formula, case, theory, remark, C_Q(¹¹⁵In) [MHz]
glassy InGaZnO₄, "In atom (bonded to 5 O; 3.51 Å from the defect) at interstitial H (charge -1; as H on metal; nearest metals Ga at 1.6 Å, Ga at 2.1 Å, Zn at 3.3 Å, In at 3.3 Å and Ga at 3.3 Å)", LAK on r²SCAN geometries, "such values missed their lab check, which had only other elements; a learned potential made the glass; usually not the lowest form at this charge", 271